compound & functional & theoretical smallest direct gap [eV] & experiment \\
\hline
hydrophilite (calcium chloride) & PW91 & 5.372 & band gap = 10.5 eV (single crystal, XPS and quantum yield) \\